Calculated properties

FeRu3Pt4 in I4/mmm
functional: MACE-MPA-0 (machine-learned potential)
remark: not the ground state
shear modulus (Hill average): 138.1 GPa
Young's modulus (Hill average): 355.9 GPa
highest zone-centre vibration of the computed cell: 203.6 cm⁻¹
energy of mixing from FePt and RuPt in the P4/mmm structure: 9.578 meV/atom
Poisson's ratio (Hill average): 0.289
longitudinal speed of sound in a polycrystal: 5.349 km/s

PdSe2F in C2221, orthorhombic
functional: PBEsol+DMFT
largest lasting moment of a d shell in the paramagnet: 0.107 μB
largest instantaneous moment of a d shell: 0.943 μB
mass enhancement of the quasiparticles: 1.120

AgH4WNS4 in I-4, tetragonal
functional: vdW-DF2
lowest optical phonon at the zone centre (negative if imaginary): -189.7 cm⁻¹

CsLiCdSe2 in I-4m2, tetragonal
functional: r2SCAN
remark: doubtful: two programs disagree under PBEsol
highest zone-centre vibration of the computed cell: 328.6 cm⁻¹